amorphous InGaZnO4, hydroxyl's O at interstitial H (charge +1) | r2SCAN with half a core hole (remark: such values missed their lab check; a learned potential made the glass; some sites aren't minima in HSE06; some sites include a lasting rearrangement of the glass) | O K-edge XAS centroid (528–548 eV, 1 eV broadening, calibrated to the measured ZnO peak), averaged over the 7 sites bonded to 1 Ga and 2 Zn: 540.36 eV | O K-edge XAS centroid (528–548 eV, 1 eV broadening, calibrated to the measured ZnO peak), averaged over the 6 sites bonded to 2 In and 1 Ga: 540.02 eV | O K-edge XAS centroid (528–548 eV, 1 eV broadening, calibrated to the measured ZnO peak), averaged over the 4 sites bonded to 2 In and 1 Zn: 540.16 eV | 3-site mean of the normalised first moment M1/M0 of the O K-edge XAS for absorbers bonded to 3 In (528–548 eV integration window, 1 eV broadening, calibrated against the measured ZnO peak): 539.74 eV | O K-edge XAS centroid (528–548 eV, 1 eV broadening, calibrated to the measured ZnO peak), averaged over the 8 sites bonded to 1 In and 1 Ga: 540.19 eV | O K-edge XAS centroid (528–548 eV, 1 eV broadening, calibrated to the measured ZnO peak, averaged over the 8 O sites bonded to 1 In, 1 Ga and 1 Zn): 540.06 eV
disilicon dinitride oxide (space group Cmc2_1), antisite nitrogen on the oxygen sublattice, charge 0, spin 1/2, about Cs symmetry, nucleus: N with 3 Si at 1.72 to 1.73 Å, 2.76 Å from the atom with the most spin, mean of 2 alike | HSE06 | local p-channel spin population (PAW-sphere projection): 0.021 electrons
CF2 on clean AlN(10-10), non-dissociative adsorption, θ = 1.08 nm⁻² | HSE06-D3//r2SCAN+rVV10 (remark: not checked against measurements; at best metastable, as a reacted form is lower in r2SCAN+rVV10) | energy of adsorption, negative when adsorption is favorable: -2.72 eV
amorphous HfO2 surface bearing 6.7 OH groups per nm², reaction CF3COOH → O2CCF3* + H*, surface cell area 1.19 nm² | HSE06-D3(BJ)//r2SCAN+rVV10 (remark: not checked against measurements; one patch of a glass that a learned potential made; other bonds change too) | E(adsorbed products) − E(separated reactants): -1.70 eV
removal of one chlorine atom from an isolated AlCl3(OH2) molecule to leave AlCl2(OH2) | B2GP-PLYP-D3(BJ)//ωB97X-D3(BJ) (remark: not checked against measurements) | BDE at 0 K: 5.20 eV
2H-molybdenum(IV) selenide, hafnium incorporated on the molybdenum sublattice | G₀W₀@r2SCAN + r2SCAN+rVV10 relaxation energies (remark: spin-orbit coupling matters here, and is left out; less sure for a partly filled d or f shell; a lower state may be missing; not converged with the cell's size; not checked against measurements) | acceptor level (0/−1) above Ev: 0.27 eV
Ca,W-codoped polar orthorhombic ZrO2 (Pca2₁) with 6.25% Ca and 6.25% W on the cation sites, stress-free, one Zr28Ca2W2O64 SQS, monodomain, 1 = long axis, 3 = polarization direction with fluorite as the nonpolar reference | HSE06 (remark: not checked against measurements) | stiffness coefficient C44: 82 GPa | stiffness coefficient C55: 68 GPa | stiffness coefficient C66: 107 GPa
gaseous GeH3(vinyl), name: vinylgermane | PBE0-D3(BJ)//ωB97X-D3(BJ) (remark: not checked against measurements) | vertical ionisation energy (VIE): 10.03 eV | adiabatic ionization potential: 9.46 eV
CH adsorbed on Hf/N-terminated HfN(100), supercell area of 1.03 nm² | rev-vdW-DF2 (remark: lies above a mixture of thinner and denser layers in rev-vdW-DF2; the program warned about an electronic state) | work function of the adsorbate-covered surface at 3.9 per nm²: 3.29 eV | average QTAIM (Bader) charge per adsorbate at 3.9 nm⁻²: -0.57 e
6.25 cat.% Al + 6.25 cat.% Y co-doped tetragonal Hf0.5Zr0.5O2 (P42/nmc) with compensating O vacancies on 3.12% of O sites, cell and ions relaxed to zero stress, single Hf14Zr14Al2Y2O62 SQS cell | LDA (remark: the same calculation in r2SCAN+rVV10 missed its lab check; the tetragonal cell is distorted, and is tetragonal only on average) | relative energy with respect to the ferroelectric Pca2_1 phase: -57.5 meV per formula unit
the reaction chain-C6* → 2 CCC* on Mo(110), chain-C6: a chain of bare carbon atoms | harmonic transition-state theory on RPBE//rev-vdW-DF2 | log10 kf(200 °C) in s⁻¹: 0.0 | log10 kf(300 °C) in s⁻¹: 2.4 | log10 kf(400 °C) in s⁻¹: 4.1 | log10 of the reverse rate coefficient in s⁻¹ per surface site at 300 °C, for unit coverages of the reacting species: 0.4
LaPt2Si2 (space group P4/nmm), r²SCAN geometry | HSE06 + Boltzmann transport with a constant relaxation time (remark: the same calculation in r2SCAN missed its lab check on Hall coefficients for a constant mean free path; the mean Hall coefficient's sign depends on the scattering that is assumed; so anisotropic that a polycrystal's value can lie far from the mean) | ordinary low-field Hall coefficient RH for B ∥ a at 295 K (negative for electrons): 1.38 ×10⁻¹⁰ m³/C | weak-field ordinary Hall constant at 295 K for a c-axis field (positive if hole-like): -0.682 ×10⁻¹⁰ m³/C | directional mean of the ordinary Hall coefficient for ωcτ ≪ 1 at 295 K (RH < 0 for electrons): 0.695 ×10⁻¹⁰ m³/C
Cu(CH3CH(CH2)NC(CH3)NCH(CH3)CH3) adsorbed on Al-terminated θ-CuAl2(001) | rev-vdW-DF2 | Cu-N bond length of the adsorbed species: 1.91 Å
titanium monoaluminide (space group P4/mmm), diffusion of interstitial nitrogen, at the top of the highest barrier on the 3D diffusion pathway, 2 Al and 2 Ti neighboring N | r2SCAN (remark: run without spin, though r2SCAN would give the crystal moments; rough, from a coarse k-mesh) | Ω_rel: 11.5 Å³
lithium–titanium neutral-atom pair in isolation, lowest-energy electronic solution found, interaction potential in units of the bare nucleus–nucleus Coulomb energy | scalar-relativistic r2SCAN (remark: not checked against measurements) | Coulomb screening function at an internuclear distance of 0.07 Å: 0.622 | Coulomb screening function at an internuclear distance of 0.1 Å: 0.527 | Coulomb screening function at an internuclear distance of 0.125 Å: 0.465 | Coulomb screening function at an internuclear distance of 0.15 Å: 0.415 | Coulomb screening function at an internuclear distance of 0.2 Å: 0.336 | Coulomb screening function at an internuclear distance of 0.25 Å: 0.271
gallium mononitride, silicon incorporated on the gallium sublattice adjacent to a missing nitrogen atom, M_tot = 1 μ_B at q = +3, M_tot = 0 μ_B at q = +2, metastable state at q = +2 | r2SCAN (remark: one charge is never the lowest (negative U); the pair isn't bound at some charges; one charge would lose its carrier to a band; such barriers missed their lab check, and real ones can be far lower) | ΔEb for electron capture, q = +3 (classical, from potential energy curves along the configuration coordinate): 0.77 eV | classical hole capture barrier at charge +2 from the configuration coordinate diagram: 0.29 eV
arsenic(III) selenide (space group C2/m), carbon interstitial, chemical potentials referenced to the elemental phases | HSE06 (remark: a lower state may be missing; not checked against measurements) | formation energy for EF in the middle of the band gap: 3.14 eV | favored charge state for the Fermi level at the gap center: -2 e | defect formation energy of the +4 charge state for EF at the valence band edge: 1.98 eV | defect formation energy of the +2 charge state for EF at the valence band edge: 2.17 eV | defect formation energy of the -2 charge state for EF at the valence band edge: 4.16 eV
amorphous Al2O3 surface bearing 7.2 OH groups per nm², reaction OH* + phenol → OPh* + H2O, surface cell area 1.11 nm² | HSE06-D3(BJ)//r2SCAN+rVV10 (remark: r2SCAN+rVV10 missed its lab check on barriers; includes a surface proton's move; one patch of a glass that a learned potential made; the slab has a lower form) | energy barrier with respect to the adsorbed state: 0.97 eV
O vacancy near the interface of orthorhombic Hf0.5Zr0.5O2(100) on amorphous SiO2, in orthorhombic Hf0.5Zr0.5O2, 0.4 Å from interface 2, at a mixed 1Hf/1Zr coordinated site | HSE06 (remark: one site in one model; a metastable level; this method missed its lab check) | vertical level above valence band of orthorhombic Hf0.5Zr0.5O2 (charge +1 to 0): 5.52 eV | Franck-Condon shift in the final state of the +1 → 0 charge transition: 1.00 eV | vertical level above valence band of orthorhombic Hf0.5Zr0.5O2 (charge 0 to +1): 3.45 eV | Franck-Condon shift in the final state of the 0 → +1 charge transition: 1.07 eV | mass-weighted distortion ΔQ (+1/0): 3.6 amu^½ Å
bare Cu(111), one impact of a neutral 25 eV Ar atom, incident along the normal, on a line that passes 1.39 Å from Cu at the top and 1.43 Å from Cu at the top, slab at 0 K, depths below the host's highest atom, negative above it | r2SCAN molecular dynamics (remark: one trajectory, not a mean) | depth of the projectile at t = 36.6 fs: -0.42 Å | depth of the projectile at t = 78.4 fs: -0.32 Å | depth of the projectile at t = 111.6 fs: -0.93 Å | depth of the projectile at t = 140.1 fs: -1.60 Å | depth of the projectile at t = 168.5 fs: -2.31 Å | depth of the projectile at t = 192.2 fs: -2.91 Å
H_i in a-In-Ga-Zn-O (In:Ga:Zn = 2:2:1), averaged over samples | r2SCAN (remark: a learned potential made the glass; not checked against measurements; the RPA puts such levels lower in energy; some of its traps are shallow in r2SCAN, and may ionise in a larger cell) | EC − ε(+1/-1) with each charge state at its lowest-energy site: -0.70 eV
the aqueous cleavage of the B-O bond of BF2-OSi(OH)3 (a cluster model of borosilicate glass) by H3PO4, 3 further explicit waters, etchant at 1 mol/L, an alternative to the lowest path found, associative path | PBE0-D3(BJ)/SMD//B3LYP-D4 (remark: this method missed its lab check; rough, as a constrained structure stands in for a saddle) | activation free energy at 25 °C (largest rise from the reactants or any earlier minimum): 73.4 kJ/mol
ZrO2 + 6.25 at.% Ge (cation basis), orthorhombic Pbca, antipolar, lattice-matched to the polar phase's (001) plane under +1% biaxial strain, own minimum-energy orientation, cation disorder from a single Zr30Ge2O64 SQS | r2SCAN+rVV10 (remark: not checked against measurements) | shortest cell edge in the pseudocubic setting: 4.965 Å | intermediate pseudocubic lattice constant: 5.093 Å | max(apc, bpc, cpc): 5.349 Å
Cu2O(100) slab with 5.6 bridge-bonded OH per nm² (native Cu oxide model), reaction C2H3O2* + H2O → AcOH + OH* at a full inhibitor layer of acetic acid (bound by AcOH + OH* → C2H3O2* + H2O; 5.6 per nm²), surface cell area 1.43 nm² | HSE06-D3(BJ)//r2SCAN+rVV10 (remark: r2SCAN+rVV10 missed its lab check on layers' densities and losses; the reference surface relaxed to a lower form; the top comes before the co-reactant splits) | energy barrier with respect to the adsorbed state: 0.72 eV | saddle-point energy relative to the isolated reactants: 0.44 eV